{"compound": "cubic FeV3", "space_group": "Pm-3n", "method": "r2SCAN", "density of states at the Fermi level [per eV per atom]": 0.89}
{"compound": "tetragonal GaHf4P", "space_group": "I422", "method": "r2SCAN", "density of states at the Fermi level [per eV per atom]": 0.39}
{"compound": "tetragonal InPtSi", "space_group": "P4/nmm", "method": "r2SCAN", "density of states at the Fermi level [per eV per atom]": 0.30}
{"compound": "V12FeGe3", "space_group": "Pmmm", "method": "r2SCAN", "density of states at the Fermi level [per eV per atom]": 0.99}
{"compound": "orthorhombic CrMnCuSe4", "space_group": "Imma", "method": "r2SCAN", "density of states at the Fermi level [per eV per atom]": 0.29}
{"compound": "InSn2Te4", "space_group": "I-42d", "method": "r2SCAN+rVV10", "density of states at the Fermi level [per eV per atom]": 0.29}
{"compound": "orthorhombic CoZrHf", "space_group": "Fddd", "method": "r2SCAN", "density of states at the Fermi level [per eV per atom]": 0.98}
{"compound": "hexagonal VYGe3", "space_group": "P63/mmc", "method": "r2SCAN", "density of states at the Fermi level [per eV per atom]": 0.16}
{"compound": "orthorhombic Ti5Si2Te2", "space_group": "Cmce", "method": "r2SCAN", "density of states at the Fermi level [per eV per atom]": 0.45}
{"compound": "monoclinic SnGa2Sr8", "space_group": "C2/m", "method": "r2SCAN", "density of states at the Fermi level [per eV per atom]": 0.39}
{"compound": "rhombohedral InSc2N", "space_group": "R-3m", "method": "r2SCAN", "density of states at the Fermi level [per eV per atom]": 0.51}
{"compound": "monoclinic WV2Se6", "space_group": "C2/m", "method": "r2SCAN+rVV10", "density of states at the Fermi level [per eV per atom]": 0.26}
{"compound": "orthorhombic Au2Ca5Ge2", "space_group": "Cmce", "method": "r2SCAN", "density of states at the Fermi level [per eV per atom]": 0.49}
{"compound": "Sr8As2N3", "space_group": "C2/m", "method": "r2SCAN+rVV10", "density of states at the Fermi level [per eV per atom]": 0.098}
{"compound": "La2TiPd3Sb4", "space_group": "P-4m2", "method": "r2SCAN", "density of states at the Fermi level [per eV per atom]": 0.38}
{"compound": "tetragonal Ru2TiSc", "space_group": "P4/mmm", "method": "r2SCAN", "density of states at the Fermi level [per eV per atom]": 0.44}
{"compound": "monoclinic YCe3La2N6", "space_group": "C2/m", "method": "r2SCAN", "density of states at the Fermi level [per eV per atom]": 0.56}
{"compound": "monoclinic PdTa2Se2S4", "space_group": "C2/m", "method": "r2SCAN+rVV10", "density of states at the Fermi level [per eV per atom]": 0.050}
{"compound": "hexagonal SnZnCe", "space_group": "P63/mmc", "method": "r2SCAN", "density of states at the Fermi level [per eV per atom]": 0.12}
{"compound": "monoclinic Rh3K8O8", "space_group": "C2/m", "method": "r2SCAN", "density of states at the Fermi level [per eV per atom]": 0.64}
{"compound": "hexagonal Ag4Mg5", "space_group": "P63/mcm", "method": "r2SCAN", "density of states at the Fermi level [per eV per atom]": 0.23}
{"compound": "Ce6O5N", "space_group": "C2/m", "method": "r2SCAN", "density of states at the Fermi level [per eV per atom]": 0.48}
{"compound": "monoclinic CuHf2P", "space_group": "P21/m", "method": "r2SCAN", "density of states at the Fermi level [per eV per atom]": 0.51}
{"compound": "tetragonal Pd3MnSb", "space_group": "P4/mmm", "method": "r2SCAN", "density of states at the Fermi level [per eV per atom]": 0.63}